With rev-vdW-DF2, we obtain for the reaction Mo(acac)* → Mo* + acac* on Mo(111) (acac: acetylacetonate) (remark: the barrier may be too low, as DFT didn't follow the whole path; an earlier saddle may be higher; the saddle is mainly another motion than the bond's breaking) a r(Mo···C) of the scissile bond in the transition structure of 2.94 Å, a magnitude of the imaginary frequency at the transition state in the rigid-slab approximation of 17 cm^-1, a net charge on the adsorbate at the saddle point (Bader partitioning) of -1.45 e and a ZPE difference between transition state and initial state of -0.05 eV.